r²SCAN predicts that rhombohedral SrZr(BO3)2 [R-3] has a CBM effective mass of 2.40 m_e.
r²SCAN gives monoclinic RuCu2Zn8 [C2/m] a formation energy of -0.09 eV per atom.